Simulation summary

Task: estimate the HSE result for As$_{Si}$-S$_{Si}$ in silicon (Si) (charge 0, spin 1/2, about Cs symmetry, nucleus: S with 3 Si at 2.28 to 2.31 Å, part of the defect, 2.3 Å from the atom with the most spin) (remark: the cell is far too small for this state; the isotropic part lacks core polarization).
Answer: smallest-magnitude principal component of A(³³S) 159 MHz, ³³S HFC tensor principal component (intermediate in magnitude) 160 MHz and ³³S A-tensor eigenvalue with the largest absolute value 165 MHz

Task: estimate the RPBE//rev-vdW-DF2 result for the decomposition of surface-bound CH$_{2}$CH(CH$_{2}$)O to surface-bound CH$_{2}$CHCH$_{2}$ and oxygen adatom on Rh(100) (remark: not checked against measurements).
Answer: reaction energy for separately adsorbed reactants and products -0.59 eV